Simulation summary

According to GGA-PBE, CCa$_4$I$_2$Te [C2/m] has a formation energy of -1.0 eV per atom.
At the MACE-MPA-0 (machine-learned potential) level, Si$_4$TiV [F222] shows a formation energy of -0.5 eV per atom.
According to GGA-PBEsol, Na$_8$O$_{10}$SeTe [P1] (remark: doubtful: it includes the strain energy of another functional's geometry) has a formation energy of -1.5 eV per atom.
At the GGA-PBE level, Ge$_2$Sn [Imm2] shows a formation energy of 0.0 eV per atom.
According to PBE+D3(BJ), ordered W$_{0.5}$Mo$_{0.5}$S$_2$ [Pmmn] has a formation energy of -1.0 eV per atom.
At the PBE+D3(BJ) level, a two-dimensional crystal of titanium(III) oxybromide [Pmmn] (1L) shows a formation energy of -2.2 eV per atom.
At the GGA-PBE level, W4FeCoB4 [C2/m] shows a formation energy of -0.4 eV per atom.
According to r²SCAN, dilithium carbonate [C2/m] has a formation energy of -1.9 eV per atom. Experiment gives Li2CO3 (C2/c) a formation enthalpy of -289.7 kcal/mol (298 K).